First-principles data

formula & symmetry & case & functional & surface formation energy [J/m2] \\
\hline
hafnium titanate(100) surface & P-42_1m & film thickness 4.8 Å & SevenNet-0 (machine-learned potential) & 0.84 \\